α-quartz SiO2 (space group P3221), interstitial Pd by DFT-HSE06 => nearest-neighbour distance dNN of Pd (neighbour: O), charge +2 2.10 Å, nearest-neighbour distance dNN of Pd (neighbour: O), charge +1 2.12 Å, nearest-neighbour distance dNN of Pd (neighbour: O), charge 0 2.29 Å, nearest-neighbour distance dNN of Pd (neighbour: Si), charge -1 2.24 Å, nearest-neighbour distance dNN of Pd (neighbour: Si), charge -2 2.24 Å